Q: What does PBEsol give for MnCoNi2 (I4/mmm)?
A: The lowest optical-branch frequency at the BZ center (negative for an imaginary mode) is 192.4 cm⁻¹.

Task: estimate the PBEsol result for Ti2PdSi2 (P4/mbm).
Answer: lowest optical-branch frequency at the BZ center (negative for an imaginary mode) 110.9 cm⁻¹

Task: estimate the PET-OMat-S (machine-learned potential) result for ordered ScSe0.5S0.5 (No. 160).
Answer: lowest optical-branch frequency at the BZ center (negative for an imaginary mode) 158.5 cm⁻¹

Q: What does PET-OMat-S (machine-learned potential) give for PbSnSSe (No. 8)?
A: The lowest optical-branch frequency at the BZ center (negative for an imaginary mode) is 34.07 cm⁻¹.